First-principles data

Q: What does r2SCAN meta-GGA give for rhombohedral Li$_2$KSb (space group R-3m)?
A: The harmonic mean of the directional hole effective masses is 0.344 m0.

Task: estimate the DFT (PBEsol) result for tetragonal Ag$_2$CaGe$_2$ (space group I4/mmm).
Answer: 300 K lattice-scattering resistivity in the basal plane 13.53 μΩ-cm, phonon resistivity ρ$_{ph}$ parallel to c at room temperature 7.681 μΩ-cm, e-ph coupling constant 0.285 and electron mean free path λ (300 K) 14.29 nm

Q: What does PET-MAD-S 1.6 (machine-learned potential) give for trigonal Al$_2$GaP$_2$Sb (space group P3m1)?
A: The Hill-averaged shear modulus G$_H$ is 38.40 GPa, the E$_{Hill}$ is 97.06 GPa, the c$_{11}$ is 123.8 GPa, the c$_{12}$ is 42.89 GPa, the c$_{13}$ is 35.39 GPa and the c$_{33}$ is 141.8 GPa.

Q: What does DD-PBE0 give for tetragonal NaRbS (space group P4/nmm) (on the lattice of CsNaS)?
A: The calculated E$_g$ is 3.86 eV.

Q: What does r2SCAN meta-GGA give for HgZnTe2 (space group Pmc21)?
A: The calculated smallest direct gap is 0.514 eV.

Task: estimate the r2SCAN meta-GGA result for Zr4CO (space group P2/m).
Answer: B$_0$ 146 GPa

Task: estimate the AM05 result for tetragonal ScAuTe$_2$ (space group I-42d).
Answer: formation energy from the elements -0.53 eV per atom

Q: What does PET-OMat-S (machine-learned potential) give for cubic perovskite FeBaO$_3$ (remark: without LO-TO splitting)?
A: The top zone-centre optical mode is 425 cm⁻¹.

Task: estimate the PET-OMAD-S (machine-learned potential) result for TaNbMo2 (space group P4/mmm).
Answer: B$_0$ 208 GPa

Measurements on AgI (sphalerite, F-43m) find a static permittivity of 10.
Task: estimate the DFT (PBEsol) result for cubic AgI (space group Fm-3m).
Answer: static dielectric constant κ 17.9

Task: estimate the OFR2 result for orthorhombic Cu$_4$CdCaO$_6$ (space group Pmm2) (+3% biaxial strain in the (100) plane).
Answer: density of states within about 0.4 eV of the Fermi energy 0.298 states/eV per atom

Task: estimate the optB88-vdW result for RbNaMg2As2 (space group P4mm).
Answer: harmonic mean of the directional hole effective masses 0.645 m0

Q: What does HSE12+SOC give for cubic SnZnBa$_2$ (space group Fm-3m) (remark: doubtful: the gap is so narrow that the bands may be inverted)?
A: The effective mass of electrons is 0.14 m0.

Task: estimate the HISS result for orthorhombic MgGeZn$_3$O$_5$ (space group Imm2) (on the lattice of MgCdZn3O5).
Answer: calculated smallest direct gap 2.117 eV

Task: estimate the N12 result for BaCd2S3 (space group Immm) (remark: without LO-TO splitting).
Answer: top zone-centre optical mode 256 cm⁻¹

Task: estimate the PET-MAD-S 1.6 (machine-learned potential) result for cubic GaCuYMg (space group F-43m).
Answer: cell volume per atom 19.2 A^3/atom

Task: estimate the DFT (PBEsol) result for rhombohedral PbIn$_2$SrCl$_6$ (space group R3) (on the lattice of CaIn2PbCl6).
Answer: calculated E$_g$ 2.95 eV

Q: What does BLYP give for rhombohedral ZrGe$_4$SiN$_8$ (space group R3m) (remark: doubtful: it includes the strain energy of another functional's geometry)?
A: The formation energy from the elements is -0.01 eV per atom.

Q: What does r2SCAN meta-GGA give for hexagonal PtCo$_3$Mo$_2$ (space group P-6m2)?
A: The calculated E$_g$ is 0.00 eV.

Q: What does TM give for tetragonal EuLaPo$_2$ (space group P4/mmm)?
A: The density of states within about 0.2 eV of the Fermi energy is 0.517 states/eV per atom, the average v$_F$ is 5.301 10⁵ m/s, the spin polarization around the Fermi energy is 22.06 % and the largest on-site spin moment is 6.526 μB.

Task: estimate the r2SCAN meta-GGA result for MgCd3Rh4Ge2 (space group Cm).
Answer: formation energy from the elements -0.35 eV per atom

Task: estimate the r2SCAN meta-GGA result for Rh2MnAl (space group P4/mmm).
Answer: lowest optical phonon frequency at Γ (imaginary shown as negative) 138.9 cm⁻¹

Q: What does DFT (PBEsol) give for tetragonal ZnRb$_2$Cl$_2$Br$_2$ (space group I4/mmm)?
A: The cell volume per atom is 29.4 A^3/atom.

Task: estimate the GAM result for ScAlN2 (space group R-3m) (at 10 GPa).
Answer: cell volume per atom 9.6 A^3/atom

Q: What does DFT (PBEsol) give for tetragonal MgCaSbH (space group P4/nmm)?
A: The formation energy from the elements is -0.65 eV per atom.

Task: estimate the SCAN0 result for tetragonal SnHgCuNaSe$_4$ (space group I-4) (-2.4% biaxial strain in the (110) plane).
Answer: calculated E$_g$ 1.52 eV

Task: estimate the DFT-LDA result for rhombohedral Al$_5$W (space group R-3c).
Answer: formation energy from the elements -0.16 eV per atom

Task: estimate the revTPSS result for trigonal NiSrSeO$_6$ (space group P312) (at 6 GPa).
Answer: calculated E$_g$ 1.35 eV

Task: estimate the DFT (PBEsol) result for monoclinic Al$_4$Nb$_3$Ti (space group Pm).
Answer: density of states within about 0.4 eV of the Fermi energy 0.641 states/eV per atom, Hill-averaged shear modulus G$_H$ 67.55 GPa, E$_{Hill}$ 175.3 GPa, max. Γ phonon freq. (computed cell) 354.6 cm⁻¹, formation energy referenced to the Pnma phases of TiAl and NbAl -1.720 meV atom⁻¹ and Voigt-Reuss-Hill Poisson ratio ν$_{VRH}$ 0.297

Task: estimate the HISS result for tetragonal InTi$_3$ (space group I4/mmm).
Answer: calculated E$_g$ 0.00 eV

Q: What does DFT (PBEsol) give for rhombohedral AuCa$_2$O$_2$Br (space group R-3m) (-4.5% biaxial strain in the (0001) plane)?
A: The E$_{strain}$ is 32.71 meV atom⁻¹ and the average of the two in-plane principal stresses (tension taken as positive) is -6.275 GPa.

Q: What does HSE06 hybrid DFT give for MgCd2HgSe4 (space group I-42m) (+2.4% biaxial strain in the (001) plane, other dimensions held)?
A: The calculated smallest direct gap is 1.379 eV, the E$_{strain}$ is 10.23 meV atom⁻¹ and the average of the two in-plane principal stresses (tension taken as positive) is 2.286 GPa.